SOGGA predicts that Ti₂Nb₂MoNi (space group P4mm) has a density of states within about 0.4 eV of the Fermi level of 1.067 states/eV per atom and an energy of mixing from Ti4MoNi and Nb4MoNi in the P4/mmm structure of -18.15 meV/atom. BEEF-vdW gives a neutral Sn vacancy (site 1 of 4) in MgLa2Sn9 (space group P4/mmm) (24-atom cell) (remark: doubtful) a density of states within about 0.4 eV of the Fermi level of 0.591 states/eV per atom. MVS predicts that a neutral Si-on-Ge antisite (Si_{Ge}) (next to 2 Ge and 2 Si) in Ge₄SiC (space group I4̄m2) (30-atom cell) has a density of states within about 0.4 eV of the Fermi level of 0.033 states/eV per atom. DFT-r2SCAN predicts that a neutral Sc vacancy in Sc2Se (space group P-3m1) (27-atom cell) has a density of states within about 0.4 eV of the Fermi level of 0.995 states/eV per atom. r²SCAN+rVV10 gives substitutional Ni on the Co site (Ni_{Co}) (next to 2 Ge and 2 P) in Ca₂Co₄Ge₃P (space group P4mm) (12.5% Ni) a density of states within about 0.4 eV of the Fermi level of 0.463 states/eV per atom, a spin polarisation near the Fermi level of 7.52 %, a net spin moment of the cell of 2.374 μB and a largest spin moment on one atom of 0.900 μB. r²SCAN+rVV10 predicts that TiPt₉Pd₂ (space group P4/mmm) has a density of states within about 0.4 eV of the Fermi level of 1.063 states/eV per atom. MGGAC gives ScIr2NiB (space group P4/mmm) (remark: doubtful: the average over energy may be far from the value at the Fermi level itself, and can even change the other way) a density of states within about 0.4 eV of the Fermi level of 0.272 states/eV per atom. BEEF-vdW predicts that neutral interstitial O (Oᵢ) in Ca₆Al₂O (space group C2/m) (36-atom cell) has a density of states within about 0.4 eV of the Fermi level of 0.665 states/eV per atom. WC gives substitutional In on the Sn site (In_{Sn}) (site 1 of 3) in ordered Si₀.₅Ge₀.₁₂₅Sn₀.₃₇₅ (space group P3m1) (16.7% In) a density of states within about 0.4 eV of the Fermi level of 0.154 states/eV per atom. DFT-PBEsol gives HfWSi₂C₄ (space group P3m1) a density of states within about 0.4 eV of the Fermi level of 0.355 states/eV per atom. HISS gives TaIr₂Cu (space group I4/mmm) a density of states within about 0.4 eV of the Fermi level of 0.322 states/eV per atom. rev-vdW-DF2 gives Ru₄SeCl₉Br₂ (space group P1) (middle pair) a density of states within about 0.4 eV of the Fermi level of 0.688 states/eV per atom. DFT-HSE06 predicts that Mg₂Au₂Ag (space group P4/mbm) has a density of states within about 0.4 eV of the Fermi level of 0.271 states/eV per atom. DFT (LDA) predicts that the neutral N vacancy (V_{N}) in ordered Sc₁.₅Al₀.₅N (space group P6₃/mmc) (48-atom cell) has a density of states within about 0.4 eV of the Fermi level of 0.446 states/eV per atom. HISS gives Y₃Sc₅C₂N₂S₄ (space group Cm) a density of states within about 0.4 eV of the Fermi level of 0.209 states/eV per atom and an energy of mixing from Y4CNS2 and Sc4CNS2 in the P2/m structure of 38.20 meV/atom. DFT-HSE06 predicts that WTiMo₂Te₈ (space group P6̄m2) has a density of states within about 0.4 eV of the Fermi level of 0.115 states/eV per atom.